DFT results

monoclinic HfO2(-111) hydroxylated to 2.3 bridged and 2.3 terminal OH groups/nm², Hf atom (in Br3Hf; bonded to 3 Br, and to 3 O of the surface) of reacted HfBr4 (split into Br3Hf (on Hf and O) and Br (on Hf)), θ = 0.76 nm⁻²; r2SCAN on r2SCAN+rVV10 geometries (remark: other products may be lower); Q_Bader of Hf (ground state) 2.44 e; Bader charge of Hf with the core hole (hole charge included) 2.43 e; change in adsorbate Bader electron population from the ground state to the core-hole state (overestimates electron transfer) 0.42